compound	case	theory	remark	result
the reaction Ir(C2H4)2(Cp)* → Ir(C2H4)2* + (Cp)* on Ir(211)	-	harmonic transition-state theory on optB88-vdW//rev-vdW-DF2	the same calculation in rev-vdW-DF2 missed its lab check on barriers; the saddle has no imaginary mode on a rigid slab; it probably has a faster way to split	log10 of the site-normalized backward rate constant in s⁻¹ at unit coverages, 300 °C 5.7
MoCl(ads) → Mo(ads) + Cl(ads) on Mo3Si(110) (Si termination) with 5.9 Si nm⁻² preadsorbed	slab area 1.35 × 10⁻¹⁴ cm² per cell	harmonic transition-state theory on r²SCAN+rVV10//rev-vdW-DF2	the same calculation in rev-vdW-DF2 missed its lab check on clean surfaces' barriers; the surface itself rearranges; the products may have a lower form, or attract	log10 of the site-normalized backward rate constant in s⁻¹ at unit coverages, 300 °C 13.1
the reaction RhCl(PF3)2* + B* → Rh(PF3)2* + BCl* on Rh(100)	-	harmonic transition-state theory on r²SCAN+rVV10//rev-vdW-DF2	the same calculation in rev-vdW-DF2 missed its lab check on barriers; a ligand is bound by another atom than usual; the barrier may be far too high, as the path may not begin at the reactant's lowest pose	log10 of the site-normalized backward rate constant in s⁻¹ at unit coverages, 300 °C 6.0
SiH3SiH2SiH2(ads) → SiH2SiH2(ads) + SiH3(ads) on mixed-terminated (Co/Si) CoSi2(110)	-	harmonic transition-state theory on RPBE//rev-vdW-DF2	the barrier may be far too high, as the path may not begin at the reactant's lowest pose; no saddle, as the path falls straight to the products	log10 of the site-normalized backward rate constant in s⁻¹ at unit coverages, 300 °C 0.6
reaction COH* → OH* + C* on Al-terminated D023-ZrAl3(110)	-	harmonic transition-state theory on optB88-vdW//rev-vdW-DF2	the same calculation in rev-vdW-DF2 missed its lab check on barriers	log10 of the site-normalized backward rate constant in s⁻¹ at unit coverages, 300 °C -5.9
Si3H8* dissociation to SiH3SiHSiH3* + H* on the Ni/Si termination of NiSi(111), Cp-precovered at 1.9 nm⁻²	slab area 1.54 × 10⁻¹⁴ cm² per cell	harmonic transition-state theory on RPBE//rev-vdW-DF2	the saddle has no imaginary mode on a rigid slab; getting through the layer probably has a higher barrier	log10 of the site-normalized backward rate constant in s⁻¹ at unit coverages, 300 °C -1.5; log10 of the reactive sticking coefficient at 300 °C, neglecting site blocking by the layer -10.2
HCl* dissociation to Cl* + H* on Cl-precovered (9.1 nm⁻²) Si-terminated NbSi2(10-12)	slab area 1.53 × 10⁻¹⁴ cm² per cell	harmonic transition-state theory on RPBE//rev-vdW-DF2	the surface itself rearranges; the layer rearranges into a higher form than its reference, and a lower one may exist; the layer rearranges into a lower form than its reference; the layer has a lower arrangement that the search missed; counts from the reactant's rearranged layer; the search may have missed a lower arrangement of the layer; may include a further rebuilding of the surface	log10 of the site-normalized backward rate constant in s⁻¹ at unit coverages, 300 °C -7.1
the reaction Pt(PF3)* → Pt* + PF3* on Si-terminated PtSi(011) (axes b < a < c) precovered with 10.1 Si per nm²	1.58 nm² cell	harmonic transition-state theory on rev-vdW-DF2	this method missed its lab check on clean surfaces' barriers; the surface itself rearranges; the saddle has no imaginary mode on a rigid slab	log10 of the site-normalized backward rate constant in s⁻¹ at unit coverages, 300 °C 6.8
reaction Ru(acac)2(CO)2* → Ru(acac)(CO)2* + acac* on Ru(0001)	acac: acetylacetonate	harmonic transition-state theory on optB88-vdW//rev-vdW-DF2	the same calculation in rev-vdW-DF2 missed its lab check on barriers; a ligand is bound by another atom than usual; DFT didn't follow the whole path	log10 of the site-normalized backward rate constant in s⁻¹ at unit coverages, 300 °C -4.5
reaction Pt(CH3)3(Cp)* → Pt(CH2)(CH3)2(Cp)* + H* on Pt(111)	-	harmonic transition-state theory on rev-vdW-DF2	this method missed its lab check on barriers; an adsorbate's ring lies on the surface, and has nearly left its metal	log10 of the site-normalized backward rate constant in s⁻¹ at unit coverages, 300 °C -7.5
SiH2I2* → SiH2I* + I* on Si-terminated TaSi2(10-12) with 6.5 I nm⁻² preadsorbed	slab area 1.53 × 10⁻¹⁴ cm² per cell	harmonic transition-state theory on r²SCAN+rVV10//rev-vdW-DF2	the same calculation in rev-vdW-DF2 missed its lab check on clean surfaces' barriers; the surface itself rearranges; the layer rearranges into a higher form than its reference, and a lower one may exist; the barrier may be far too high, as the path may not begin at the reactant's lowest pose; the search may have missed a lower arrangement of the layer	log10 of the site-normalized backward rate constant in s⁻¹ at unit coverages, 300 °C 3.9
the reaction Cu(P(CH3)3)(Cp)* → Cu(cyclo[CCHCHCHCH])(P(CH3)3)* + H* on Al/Cu-terminated θ-CuAl2(101)	-	harmonic transition-state theory on optB88-vdW//rev-vdW-DF2	the same calculation in rev-vdW-DF2 missed its lab check on barriers	log10 of the site-normalized backward rate constant in s⁻¹ at unit coverages, 300 °C 1.4; log10 γ at 300 °C, γ = reaction probability per gas-surface collision 0.0
reaction Si3H8* → SiH3SiH2* + SiH3* on Ni-terminated δ-Ni2Si(100) (axes b < a < c) precovered with 5.7 Cl per nm²	slab area 1.05 × 10⁻¹⁴ cm² per cell	harmonic transition-state theory on RPBE//rev-vdW-DF2	the layer rearranges into a higher form than its reference, and a lower one may exist; an adsorbate has partly split; only an estimate, as no saddle converged	log10 of the site-normalized backward rate constant in s⁻¹ at unit coverages, 300 °C -1.9
reaction MoH2(EtCp)* → MoH(EtCp)* + H* on Mo(110)	-	harmonic transition-state theory on optB88-vdW//rev-vdW-DF2	the same calculation in rev-vdW-DF2 missed its lab check on barriers; an adsorbate's ring lies on the surface, and has nearly left its metal	log10 of the site-normalized backward rate constant in s⁻¹ at unit coverages, 300 °C 11.0
elementary step Si3H8* → SiH3SiHSiH3* + H* on the Co/Si-terminated CoSi(100) surface precovered by 1.3 iPr-amd nm⁻²	1.56 nm² cell, iPr-amd: N,N'-diisopropylacetamidinate	harmonic transition-state theory on r²SCAN+rVV10//rev-vdW-DF2	the same calculation in rev-vdW-DF2 missed its lab check on clean surfaces' barriers; the slab's lower magnetic state isn't used	log10 of the site-normalized backward rate constant in s⁻¹ at unit coverages, 300 °C 12.7; log10 of the reactive sticking coefficient at 300 °C, neglecting site blocking by the layer 0.0
dissociation of adsorbed H2 into 2 adsorbed H on Al/Rh-terminated RhAl(110) precovered with N(CH3)2 at 3.0 per nm²	slab area 1.01 × 10⁻¹⁴ cm² per cell	harmonic transition-state theory on optB88-vdW//rev-vdW-DF2	the same calculation in rev-vdW-DF2 missed its lab check on clean surfaces' barriers	log10 of the site-normalized backward rate constant in s⁻¹ at unit coverages, 300 °C 6.0; log10 of the reactive sticking coefficient at 300 °C, neglecting site blocking by the layer -0.3